{"compound": "rutile TiO2 with 2 Al for Ti and 1 O vacancy in 16 formula units", "system": "lowest arrangement found, (101) film clamped to the lattice of IrO2, space group Cm, the ideal rutile cell's axes, single domain at 0 K and fixed strain", "method": "DFT-LDA", "remark": "the same calculation in r2SCAN+rVV10 missed its lab check; the rutile cell can't hold a distortion that may lower it; functionals give different space groups; for one orientation of the dopants; the cell is polar, so this may be a frozen ferroelectric's response; undoped rutile TiO2 comes out much too soft", "average static dielectric constant": 165, "static ε_r perpendicular to the film surface": 272, "static relative permittivity along the a axis": 80.7, "static relative permittivity along the b axis": 67.4, "c-axis static κ": 348}
{"compound": "polar orthorhombic (Pca21) HfO2 with In on 18.8% of the cation sites and compensating vacancies on 4.69% of the O sites", "system": "stress-free, one quasi-random Hf26In6O61 cell", "method": "HSE06 hybrid DFT", "remark": "the polar phase is strongly distorted", "mean static k value at fixed strain": 23.0, "long-axis (a) static dielectric constant, strain-clamped": 20.1, "static dielectric constant along b at fixed strain": 22.9, "static relative permittivity ε_r along the polar c-axis at constant strain": 26.1}
{"compound": "lanthanum- and scandium-doped Pca2_1 HfO2 with the two dopants on 6.25% and 6.25% of the cation sites respectively and 3.12% of the O sites vacant for charge compensation", "system": "fully relaxed, single Hf28La2Sc2O62 SQS", "method": "r2SCAN meta-GGA", "mean static k value at fixed strain": 22.7, "long-axis (a) static dielectric constant, strain-clamped": 20.5, "static dielectric constant along b at fixed strain": 23.0, "static relative permittivity ε_r along the polar c-axis at constant strain": 24.5}
{"compound": "HfO2:Gd,Nb (6.25 and 6.25 cat%, respectively) in the monoclinic P21/c phase", "system": "fully relaxed, single Hf28Gd2Nb2O64 SQS", "method": "r2SCAN+rVV10", "mean static k value at fixed strain": 18.5, "minimum principal value of the static relative permittivity tensor at fixed strain": 14.8, "intermediate principal static dielectric constant at constant strain": 19.5, "largest principal static relative permittivity ε^S": 21.1}
{"compound": "tetragonal (P42/nmc) HfO2 with Sn on 3.12% of the cation sites", "system": "stress-free, one quasi-random Hf31SnO64 cell", "method": "r2SCAN meta-GGA", "remark": "the same calculation in r2SCAN+rVV10 missed its lab check; functionals disagree widely; the atoms moved further after the cell was relaxed, which leaves some stress", "mean static k value at fixed strain": 140.9, "minimum principal value of the static relative permittivity tensor at fixed strain": 16.8, "intermediate principal static dielectric constant at constant strain": 173.7, "largest principal static relative permittivity ε^S": 232.2}
{"compound": "gallium- and scandium-doped Pca2_1 ZrO2 with the two dopants on 3.12% and 3.12% of the cation sites respectively and 1.56% of the O sites vacant for charge compensation", "system": "fully relaxed, single Zr30GaScO63 SQS", "method": "DFT (PBEsol)", "mean static k value at fixed strain": 26.9, "long-axis (a) static dielectric constant, strain-clamped": 22.8, "static dielectric constant along b at fixed strain": 28.1, "static relative permittivity ε_r along the polar c-axis at constant strain": 29.9}
{"compound": "ZrO2:La,Ta (6.25 and 6.25 cat%, respectively) in the monoclinic P21/c phase", "system": "ε_xx = ε_yy = -2% referred to the polar phase's (001) plane, this phase's own lowest-energy orientation, one SQS realization, Zr28La2Ta2O64", "method": "r2SCAN meta-GGA", "remark": "not checked against measurements", "mean static k value at fixed strain": 21.2, "out-of-plane static dielectric constant (constant strain, long axis parallel to the film normal, twofold axis perpendicular to it)": 17.3, "ε_∞ (mean)": 4.87, "minimum principal value of the static relative permittivity tensor at fixed strain": 17.0, "intermediate principal static dielectric constant at constant strain": 22.1, "largest principal static relative permittivity ε^S": 24.5}
{"compound": "polar orthorhombic (Pca21) HfO2 with Sc on 6.25% of the cation sites and compensating vacancies on 1.56% of the O sites", "system": "(001) film at +3% biaxial strain, one quasi-random Hf30Sc2O63 cell", "method": "DFT (PBEsol)", "remark": "not checked against measurements", "mean static k value at fixed strain": 26.5, "static relative permittivity ε_r along the film normal at constant strain": 26.6, "ε_∞ (mean)": 5.07, "long-axis (a) static dielectric constant, strain-clamped": 21.8, "static dielectric constant along b at fixed strain": 31.1, "static relative permittivity ε_r along the polar c-axis at constant strain": 26.6}
{"compound": "Pca2_1 ZrO2:Ge with 3.12% Ge on the cation sublattice and 3.12% uncompensated O vacancies on the O sublattice", "system": "fully relaxed, single Zr31GeO62 SQS", "method": "r2SCAN+rVV10", "remark": "not checked against measurements", "mean static k value at fixed strain": 25.4, "ε_∞ (mean)": 5.30, "long-axis (a) static dielectric constant, strain-clamped": 21.2, "static dielectric constant along b at fixed strain": 27.4, "static relative permittivity ε_r along the polar c-axis at constant strain": 27.7}
{"compound": "monoclinic (P21/c) ZrO2 with Y on 6.25% of the cation sites and compensating vacancies on 1.56% of the O sites", "system": "stress-free, one quasi-random Zr30Y2O63 cell", "method": "DFT (PBEsol)", "mean static k value at fixed strain": 20.2, "ε_∞ (mean)": 5.19, "minimum principal value of the static relative permittivity tensor at fixed strain": 17.1, "intermediate principal static dielectric constant at constant strain": 20.8, "largest principal static relative permittivity ε^S": 22.6}
{"compound": "polar orthorhombic Hf0.5Zr0.5O2 (space group 29) with cation-site B at 12.5% and compensating O vacancies on 3.12% of the O sublattice", "system": "fully relaxed, single Hf14Zr14B4O62 SQS", "method": "DFT-LDA", "mean static k value at fixed strain": 21.7, "long-axis (a) static dielectric constant, strain-clamped": 18.8, "static dielectric constant along b at fixed strain": 21.8, "static relative permittivity ε_r along the polar c-axis at constant strain": 24.7}
{"compound": "ZrO2:La,Nb (6.25 and 6.25 cat%, respectively) in the monoclinic P21/c phase", "system": "fully relaxed, single Zr28La2Nb2O64 SQS", "method": "r2SCAN+rVV10", "mean static k value at fixed strain": 21.8, "minimum principal value of the static relative permittivity tensor at fixed strain": 17.3, "intermediate principal static dielectric constant at constant strain": 23.3, "largest principal static relative permittivity ε^S": 24.8}
{"compound": "superlattice of alternating (110) layers of perovskite SrTiO3 and BaZrO3", "system": "2 and 2 cation planes in turn, stress-free, space group P2, pseudocubic axes a ≤ b, single domain at 0 K and fixed strain", "method": "DFT (PBEsol)", "remark": "the same calculation in r2SCAN+rVV10 missed its lab check; the cell is polar, so this may be a frozen ferroelectric's response; omits the quantum motion that keeps real SrTiO3 non-polar", "average static dielectric constant": 72.9, "out-of-plane static dielectric constant": 67.0, "static relative permittivity along the a axis": 88.1, "static relative permittivity along the b axis": 95.1, "c-axis static κ": 35.6}
{"compound": "polar o-Hf0.5Zr0.5O2 co-doped with cation-site V (12.5%) and anion-site N (6.25%)", "system": "fully relaxed, single Hf14Zr14V4O60N4 SQS", "method": "r2SCAN meta-GGA", "remark": "the polar phase is strongly distorted", "mean static k value at fixed strain": 28.6, "long-axis (a) static dielectric constant, strain-clamped": 21.2, "static dielectric constant along b at fixed strain": 31.6, "static relative permittivity ε_r along the polar c-axis at constant strain": 33.1}
{"compound": "polar o-Hf0.5Zr0.5O2 co-doped with cation-site Al (3.12%) and anion-site F (1.56%)", "system": "fully relaxed, single Zr16Hf15AlO63F SQS", "method": "DFT (PBEsol)", "mean static k value at fixed strain": 24.1, "long-axis (a) static dielectric constant, strain-clamped": 20.7, "static dielectric constant along b at fixed strain": 26.3, "static relative permittivity ε_r along the polar c-axis at constant strain": 25.1}
{"compound": "O-deficient, Sb-doped monoclinic HfO2 (P21/c), 18.8% of cation sites holding Sb and 4.69% of O sites empty for charge neutrality", "system": "fully relaxed, single Hf26Sb6O61 SQS", "method": "HSE06 hybrid DFT", "mean static k value at fixed strain": 20.2, "minimum principal value of the static relative permittivity tensor at fixed strain": 17.2, "intermediate principal static dielectric constant at constant strain": 20.1, "largest principal static relative permittivity ε^S": 23.4}